DFT results

We ran RPBE on the Si_Cu substitutional defect at the Σ5(210)[001] STGB in fcc Cu (GB doped with 1 Si per 0.14 nm², tension along z (GB normal) at 0 K, ε_xx = ε_yy = 0, 30-site bicrystal, min. width 3.6 Å, inter-GB distance 12 Å, ε_zz referred to the undoped bicrystal length, σ_zz > 0 for tension) (remark: a rearranged structure's, as it has already given way in part) and found that its σ_n at ε = 9% is 11.1 GPa, its σ_n at ε = 12% is 12.8 GPa, its σ_n at ε = 13.5% is 13.4 GPa, its σ_n at ε = 14.25% is 13.6 GPa and its σ_n at ε = 18% is 10.0 GPa.